First-principles data

formula	system	theory	remark	result
the gas-phase dissociative electron attachment e⁻ + Si2H3 → SiH2 + SiH⁻	parent molecule: disilenyl radical	B2GP-PLYP-D3(BJ)//ωB97X-D3(BJ)	not checked against measurements	thermodynamic threshold (T = 0 K) 1.32 eV
Ir-site Ru at the [1-10] symmetric tilt Σ3 (111) grain boundary in CsCl-type IrAl	substituting on the most open Ir site, one solute atom per 0.62 nm²	DFT-r2SCAN	not checked against measurements	energy of the segregated solute minus that of the solute on a substitutional site in bulk IrAl 0.99 eV
[MoO$_{3}$F(OH)]2- in aqueous media	distorted trigonal bipyramidal, singlet	B3LYP-D4/C-PCM with no outer waters	-	interatomic distance between bonded molybdenum and fluorine atoms 2.148 Å; Mo–O bond length for the oxo ligand 1.752 Å; Mo–O(hydroxide) bond distance 2.001 Å
gas-phase reaction GeI4 + H2S → GeI3(SH) + HI	-	transition-state theory on ωB97M(2)//PBE0-D3(BJ)	not checked against measurements; the barrier from the reactants' complex may be much higher	log10 of the effective first-order rate constant in s⁻¹ for 100 Pa of coreactant at 200 °C -12.5; log10 of the effective first-order rate constant in s⁻¹ for 100 Pa of coreactant at 300 °C -9.8; log10 of the effective first-order rate constant in s⁻¹ for 100 Pa of coreactant at 400 °C -7.8
amorphous InGaZnO_x (In/Ga/Zn molar ratio 2/1/2)	O atom (of a hydroxyl; neighbours Ga at 1.93 Å (which has 5 O), Zn at 2.12 Å (5 O), In at 2.27 Å (5 O); H at 1.017 Å; 1.02 Å from the defect) at an O vacancy holding two H (charge +2; as one H on metal and a hydroxyl; the missing O was bonded to 2 In, 1 Ga and 1 Zn; nearest metals Zn at 1.9 Å, In at 2.2 Å, Ga at 2.4 Å, In at 2.6 Å and Zn at 3.2 Å)	HSE06 ΔSCF on r2SCAN geometries	a learned potential made the glass; without the cell's charged background, about 0.2 eV higher per unit of positive charge	XPS chemical shift ΔE$_{b}$ of the O 1s level relative to its mean in the defect-free film 1.77 eV
am-InGaZnO$_{4}$	H atom (of a hydroxyl; nearest O at 0.999 and 1.59 Å; its O has In at 2.05 Å (which has 5 O), In at 2.15 Å (6 O)) at an O vacancy holding two H (charge +2; as one H on metal and a hydroxyl; the missing O was bonded to 3 In and 1 Zn; nearest metals Zn at 1.7 Å, In at 2.2 Å, In at 2.3 Å, In at 2.5 Å and Zn at 3.0 Å)	DFT-r2SCAN	such values missed their lab check, which had only other elements; a learned potential made the glass	²H quadrupole coupling constant C_Q 0.190 MHz; EFG asymmetry parameter η 0.13
amorphous MoO$_{3}$ with 4.1 OH/nm² (model of the native oxide on Mo)	reaction OH* + EtOH → OEt* + H2O (EtOH = ethanol), 1.46 nm² cell, gas at 10 Pa	transition-state theory on rev-vdW-DF2//r2SCAN+rVV10	this method missed its lab check on sticking probabilities; one patch of a glass that a learned potential made	Arrhenius activation energy of the surface reaction starting from the adsorbed state at 250 °C 0.87 eV; log10 k$_{fwd}$ (k$_{fwd}$ in s⁻¹, adsorbed reactant) at 250 °C 4.2; log10 of the reaction probability at 250 °C -3.3
gas-phase protolysis WH2Cp2 + HCOOH → WH2(HCOO)Cp + CpH	-	transition-state theory with Eckart tunneling on ωB97M-V//ωB97X-D3(BJ)	this method missed its lab check on rates	log10 of the high-pressure-limit rate constant (cm³ molecule⁻¹ s⁻¹) at 100 °C -34.0; log10 of the high-pressure-limit rate constant (cm³ molecule⁻¹ s⁻¹) at 200 °C -29.9; log10 of the high-pressure-limit rate constant (cm³ molecule⁻¹ s⁻¹) at 300 °C -27.2; log10 of the high-pressure-limit rate constant (cm³ molecule⁻¹ s⁻¹) at 400 °C -25.2